hexagonal La2O3(0001) hydroxylated to 10.0 OH groups/nm², N atom (in C7H12NOZr; bonded to 2 C and Zr; accepting an H bond from O) of the adsorbed product of the step O-Zr(C5H5)(NMe2)2* + H2O → O-Zr(C5H5)(NMe2)(OH)* + HNMe2 (earlier: ZrCp(NMe2)3 binds at O-H and loses NMe2 as HNMe2), adsorption density 0.83 nm⁻²; r2SCAN+rVV10 (remark: one of several forms of this termination; the surface is metastable, as it has a lower form; the product may have lower forms); length of the shortest nitrogen–carbon bond: 1.44 Å; maximum N–C bond length: 1.45 Å; r(N-Zr): 2.25 Å; accepted H-bond length (H···acceptor, O donor): 1.83 Å; vertical distance above the highest heavy atom of the adsorbate-free surface: 1.7 Å
HfZrO4 (Pc), complex of a N atom occupying an O lattice site and a Si atom occupying a Hf lattice site (NO–SiHf), polar orthorhombic phase, Hf and Zr in alternate (001) planes, charge +2, spin 1/2, on the O site with 2 Hf and 2 Zr at a mean 2.19 Å, about C1 symmetry, nucleus: O with 1 Si at 1.64 Å, 1 Hf at 2.16 Å and 1 Zr at 2.41 Å, 2.54 Å from the atom with the most spin; HSE; ¹⁷O Fermi contact term: -4.79 MHz; A_dip(¹⁷O) (A∥ = A_iso + 2A_dip): -3.02 MHz; C_Q(¹⁷O): -3.92 MHz; η: 0.56; atomic spin population (Voronoi partitioning): 0.016 electrons; net s-electron spin within the atom's projector augmented-wave sphere: 0.001 electrons
C interstitial near the nitrided SiO2/4H-SiC interface on the polar (0001) and (000-1) faces, 5.6 Å into the amorphous SiO2 from interface 1, the Si face, (0001), of 4H-SiC against nitrided SiO2, bonded to 1 O + 1 Si at charge +2, bonded to 1 O + 2 Si at charge -1; HISS (remark: one site in one model; includes a wider rearrangement of the stack; the same calculation in HSE06 missed its lab check); spacing of the (q/q−1) and (q+1/q) charge transition levels, U_eff = ε(q/q−1) − ε(q+1/q), at q = 0: 3.41 eV
C (Fd-3m), B on C's site next to S on C's site, charge 0, spin 1/2, about Cs symmetry, nucleus: C with 4 C at 1.53 to 1.56 Å, 2.47 Å from the atom with the most spin, mean of 2 alike; DD-PBE0 on HSE06 geometries; A_iso(¹³C): 42.9 MHz; dipolar part of the ¹³C hyperfine interaction, (A∥ − A_iso)/2: 0.91 MHz; atomic spin population (Voronoi partitioning): 0.021 electrons